DFT results

Ca2VN3 [#15] was studied in r2SCAN meta-GGA, where its ρ_calc equals 3.43 g/cm3, its decomposition energy ΔE_d (compound minus competing phases) equals -144 meV per atom and its cohesive energy per atom equals 5.28 eV per atom.

Pb(HCO2)2 (lead diformate) [#42] was studied in r2SCAN meta-GGA, where its ρ_calc equals 3.65 g/cm3 and its cohesive energy per atom equals 4.76 eV per atom.

Within r²SCAN+rVV10, Li8BaAu [P-3m1] is found to have a ρ_calc of 2.75 g/cm3, a cohesive energy per atom of 1.98 eV per atom and a DOS at the Fermi level of 0.396 per eV per atom.

Experiment gives Al2S3 (P61) a cohesive energy of 4.59 eV per atom (heats of formation). Experiment gives Al2S3 (wurtzite) a density of 2550 kg/m³. Within r2SCAN meta-GGA, Al2S3 [Cc] is found to have a ρ_calc of 2.34 g/cm3 and a cohesive energy per atom of 4.44 eV per atom.

Within r2SCAN meta-GGA, TaPdPt2 [#59] is found to have a ρ_calc of 18.24 g/cm3, a decomposition energy ΔE_d (compound minus competing phases) of -34 meV per atom, a cohesive energy per atom of 6.55 eV per atom and a DOS at the Fermi level of 0.41 per eV per atom.

Within B3LYP, ZnWN2 [#187] is found to have a ρ_calc of 9.78 g/cm3.

Experiment gives Ir2S3 (Pbcn) a density of 10.2 g/cm³ (orthorhombic, 298 K) and a cohesive energy of 5.06 eV per atom. Within r2SCAN meta-GGA, Ir2S3 [Pbcn] is found to have a ρ_calc of 10.10 g/cm3, a decomposition energy ΔE_d (compound minus competing phases) of -18 meV per atom and a cohesive energy per atom of 5.13 eV per atom.

Zr2WC2P [#160] was studied in r2SCAN meta-GGA, where its ρ_calc equals 8.61 g/cm3, its decomposition energy ΔE_d (compound minus competing phases) equals 100 meV per atom, its cohesive energy per atom equals 7.14 eV per atom and its DOS at the Fermi level equals 0.54 per eV per atom.

Ba2UO2Br2F4 [#139] was studied in r2SCAN meta-GGA, where its ρ_calc equals 5.48 g/cm3, its decomposition energy ΔE_d (compound minus competing phases) equals -2 meV per atom and its cohesive energy per atom equals 5.40 eV per atom.

Within r2SCAN meta-GGA, ordered MgSe0.5S0.5 [#115] is found to have a ρ_calc of 2.71 g/cm3, a decomposition energy ΔE_d (compound minus competing phases) of 26 meV per atom and a cohesive energy per atom of 3.77 eV per atom.

Within r2SCAN meta-GGA, SrAu3Ge [#129] is found to have a ρ_calc of 11.27 g/cm3, a decomposition energy ΔE_d (compound minus competing phases) of -20 meV per atom, a cohesive energy per atom of 3.74 eV per atom and a DOS at the Fermi level of 0.43 per eV per atom.

Within DFT (PBEsol), NiGe2 [Cmce] is found to have a ρ_calc of 7.70 g/cm3 and a DOS at the Fermi level of 0.38 per eV per atom.

In the lab, NaBiMo2O8 (I-4) shows a density of 5.713 g/cm³ (scheelite-type, single crystal, calculated from X-ray cell). NaBiMo2O8 [#82] was studied in r²SCAN+rVV10, where its ρ_calc equals 5.89 g/cm3, its decomposition energy ΔE_d (compound minus competing phases) equals -39 meV per atom and its cohesive energy per atom equals 5.29 eV per atom.

Within r2SCAN meta-GGA, PaO(IO4) [#33] is found to have a ρ_calc of 7.56 g/cm3, a decomposition energy ΔE_d (compound minus competing phases) of -8 meV per atom and a cohesive energy per atom of 5.16 eV per atom.

Within r²SCAN+rVV10, Lu3Al2 [#127] is found to have a ρ_calc of 8.10 g/cm3, a decomposition energy ΔE_d (compound minus competing phases) of 37 meV per atom, a cohesive energy per atom of 4.59 eV per atom and a DOS at the Fermi level of 0.65 per eV per atom.

Within r2SCAN meta-GGA, Rb3Au3Sb2 [#166] is found to have a ρ_calc of 6.73 g/cm3 and a cohesive energy per atom of 2.75 eV per atom.

In experiments on Cs2TeI6 (Fm-3m), the density is 4.7 g/cm³ (cubic). Within r²SCAN+rVV10, vacancy-ordered double perovskite cesium hexaiodotellurate(IV) is found to have a ρ_calc of 4.81 g/cm3, a decomposition energy ΔE_d (compound minus competing phases) of -81 meV per atom and a cohesive energy per atom of 2.37 eV per atom.

Within r2SCAN meta-GGA, KTa3O5F6 [#174] is found to have a ρ_calc of 5.02 g/cm3 and a cohesive energy per atom of 6.25 eV per atom.

Cu2NiSiO5 [#12] was studied in r²SCAN+U, where its ρ_calc equals 4.82 g/cm3 and its decomposition energy ΔE_d (compound minus competing phases) equals 42 meV per atom.

In the lab, BiOCl (P4/nmm) shows a density of 7.72 g/cm³ (288 K). Within r2SCAN meta-GGA, tetragonal bismuthyl chloride [#129] is found to have a ρ_calc of 7.53 g/cm3 and a cohesive energy per atom of 3.56 eV per atom.

ordered Ba0.25Sr0.5Ca0.25 [#123] was studied in r2SCAN meta-GGA, where its ρ_calc equals 2.64 g/cm3, its cohesive energy per atom equals 1.90 eV per atom and its DOS at the Fermi level equals 1.23 per eV per atom.

KBaP [#189] was studied in r2SCAN meta-GGA, where its ρ_calc equals 3.49 g/cm3, its decomposition energy ΔE_d (compound minus competing phases) equals 62 meV per atom and its cohesive energy per atom equals 2.92 eV per atom.

Within r²SCAN+rVV10, Li3TiS3I [#6] is found to have a ρ_calc of 3.16 g/cm3, a decomposition energy ΔE_d (compound minus competing phases) of 74 meV per atom and a cohesive energy per atom of 4.00 eV per atom.

Experiment gives CaCl2 (Pnnm) a density of 2.15 g/cm³ (given as specific gravity) and a cohesive energy of 291.5 kcal/mol. Within r²SCAN+rVV10, orthorhombic calcium dichloride [#58] is found to have a ρ_calc of 2.25 g/cm3, a decomposition energy ΔE_d (compound minus competing phases) of 10 meV per atom and a cohesive energy per atom of 4.41 eV per atom.

ZrNbAs [#62] was studied in r2SCAN meta-GGA, where its ρ_calc equals 7.85 g/cm3, its cohesive energy per atom equals 5.99 eV per atom and its DOS at the Fermi level equals 0.464 per eV per atom.

Within r2SCAN meta-GGA, TlSb (thallium antimonide) [#225] is found to have a ρ_calc of 9.03 g/cm3, a decomposition energy ΔE_d (compound minus competing phases) of 206 meV per atom, a cohesive energy per atom of 2.14 eV per atom and a DOS at the Fermi level of 0.62 per eV per atom.

Within r²SCAN+rVV10, Hg3Ga2Te5I2 [#38] is found to have a ρ_calc of 6.55 g/cm3, a decomposition energy ΔE_d (compound minus competing phases) of 25 meV per atom and a cohesive energy per atom of 2.29 eV per atom.

K2SnO2 [#19] was studied in r²SCAN+rVV10, where its ρ_calc equals 3.60 g/cm3, its decomposition energy ΔE_d (compound minus competing phases) equals -11 meV per atom and its cohesive energy per atom equals 3.80 eV per atom.

Within r2SCAN meta-GGA, SrPt2Ga2 [#129] is found to have a ρ_calc of 10.37 g/cm3, a decomposition energy ΔE_d (compound minus competing phases) of -27 meV per atom, a cohesive energy per atom of 4.70 eV per atom and a DOS at the Fermi level of 0.51 per eV per atom.

YbMgGa4 [#187] was studied in r2SCAN meta-GGA, where its ρ_calc equals 6.96 g/cm3, its decomposition energy ΔE_d (compound minus competing phases) equals -44 meV per atom, its cohesive energy per atom equals 2.97 eV per atom and its DOS at the Fermi level equals 0.22 per eV per atom.

Within r2SCAN meta-GGA, Ag28O9 [P-42m] is found to have a ρ_calc of 8.15 g/cm3, a decomposition energy ΔE_d (compound minus competing phases) of 35 meV per atom, a cohesive energy per atom of 2.95 eV per atom and a DOS at the Fermi level of 0.06 per eV per atom.

Within r²SCAN+rVV10, Rb2ZnTe2 [#59] is found to have a ρ_calc of 4.23 g/cm3, a decomposition energy ΔE_d (compound minus competing phases) of 70 meV per atom and a cohesive energy per atom of 2.64 eV per atom.